Simulation summary

gas-phase ion-pair formation e⁻ + Zr(OiPr)3 → Zr(OiPr)2⁺ + OiPr⁻ + e⁻ by r2SCAN-D4//ωB97X-D3(BJ) (remark: not checked against measurements) => thermochemical onset at 0 K 8.89 eV
SrTiO3 (perovskite, 8 f.u. cell, 5 Zr in place of Ti), one quasirandom arrangement, vanishing stress tensor, sp. gr. P1 by r2SCAN+rVV10 (remark: not checked against measurements) => maximum displacement of oxygen atoms from their ideal sites 0.54 angstrom
electron-induced breakup of a free CoH2F molecule into structurally rearranged CoH2⁺, a neutral fluorine atom and 2 outgoing electrons by r2SCAN-D4//ωB97X-D3(BJ) (remark: not checked against measurements; a ground state's spin is unsure; a species has a lower, rearranged form) => thermochemical onset at 0 K 11.31 eV
Mg-Ta co-doped m-ZrO2 (P21/c), 3.12 cat% Mg and 6.25 cat% Ta, 0 GPa, Zr29Ta2MgO64 quasirandom supercell, single configuration by DFT-LDA (remark: not checked against measurements) => smallest of the three pseudocubic lattice parameters 5.068 angstrom, pseudocubic lattice parameter bpc, with apc ≤ bpc ≤ cpc 5.166 angstrom, longest pseudocubic lattice constant 5.229 angstrom